Q: What does r2SCAN meta-GGA give for K2SbF5 (Cmcm) (remark: has imaginary modes)?
A: The wavenumber of the most imaginary phonon mode is -40 cm⁻¹, the phonon cut-off frequency ν_max is 571 cm⁻¹ and the highest LO phonon frequency at Γ is 571 cm⁻¹.

Q: What does r²SCAN + SOC give for CB electrons in Al3LiCs2F12 (R-3m)?
A: The maximum S²σ/τ at 300 K is 3.0 ×10¹⁰ W/(m K² s), the maximum S²σ/τ at 600 K is 8.2 ×10¹⁰ W/(m K² s) and the maximum S²σ/τ at 900 K is 15 ×10¹⁰ W/(m K² s).